1. Li₂MnO₂ (Immm, no. 71): MACE-MPA-0 (machine-learned potential) (remark: not the ground state; doubtful: it relaxed to a cell whose proportions differ from the given one's by over 8%) bulk modulus 68 GPa
2. RuCuAl (F-43m, no. 216): r²SCAN bulk modulus 157 GPa
3. Zn₂HfGeO₆ (R3, no. 146): SevenNet-l3i5+D3(BJ) (machine-learned potential) bulk modulus 198 GPa
4. Ba₂ZrSnO₆ (P4/mmm, no. 123): rigid-ion Morse (force field) bulk modulus 167 GPa